First-principles data

RbCuScN2 [P-4m2], +1% uniaxial strain along [100]; DFT-PBEsol; net spin moment: 0.00 μ_B/atom
Pt2PdSi [P21/m]; r2SCAN+rVV10; density of states within about 0.2 eV of the Fermi energy: 0.402 states/eV per atom